Computed values

Formula & System & Theory & Remark & Harmonic wavenumber [cm-1] \\
\hline
alpha-cristobalite SiO2 (101) surface carrying 4.9 × 10¹⁴ single silanols/cm² & band of the symmetric Mo-Cl stretch of Cl bonded to Mo (mixed with the skeletal bend at Mo bonded to two Cl, N and two O; one mode per cell) at the reacting site after the step O-MoOCl3* + NH3 → O-MoOCl2(NH2)* + HCl (earlier: MoOCl4 binds at O-H and loses Cl as HCl), slab model with a cell area of 1.6 nm² & GGA-PBEsol & such values missed their lab check in r2SCAN+rVV10; the product may have lower forms; less sure, as it couples to atoms that were held & 344 \\